Computed values

Sr2ZnNbO6 (P21/c) by HSE06 → theoretical electronic band gap 0.00 eV
cesium vanadium chloride Cs₄VCl₆ (P4/mnc) by r2SCAN+U+rVV10 → valence band edge splitting ΔE_v between spin channels 2.25 eV, spin splitting between the conduction band edges 0.13 eV
TaW₂ intermetallic (Cmcm) by r²SCAN → mean interband ε″ (800–2500 nm) 36
La₅Si₂B₈ (P4/mbm) by r²SCAN → volume-normalized absorption cross section of a small nanosphere in water (400–700 nm) 17 μm²/μm³, volume-normalized absorption cross section of a small nanosphere in water (700–1350 nm) 6.7 μm²/μm³
MoNi₂Ir intermetallic (I4̄m2) by r²SCAN → 4d-projected electron count per Mo site in the occupied bands 5.3, mean energy of the filled molybdenum 4d states measured from the Fermi level -3.46 eV, 3d-projected electron count per Ni site in the occupied bands 8.8, mean energy of the filled nickel 3d states measured from the Fermi level -2.10 eV, 5d-projected electron count per Ir site in the occupied bands 7.9, mean energy of the filled iridium 5d states measured from the Fermi level -3.76 eV
VMn2Ru (F-43m) by r²SCAN → magnetic moment at the V site 1.43 μ_B, magnetic moment at the Ru site -0.04 μ_B
cobalt protactinium tin oxide CoPa₂SnO₈ (Cmmm) by r2SCAN+U → 5s-projected electron count per Sn site in the occupied bands 0.7, centroid of the occupied Sn 5s PDOS (E_VBM = 0) -6.60 eV, 5p-projected electron count per Sn site in the occupied bands 0.8, centroid of the occupied Sn 5p PDOS (E_VBM = 0) -4.03 eV, 2p-projected electron count per O site in the occupied bands 4.7, centroid of the occupied O 2p PDOS (E_VBM = 0) -2.34 eV
LaSc₃Zn₂ intermetallic (P4/mmm) by r²SCAN → cell volume per atom 22.4 Å^3/atom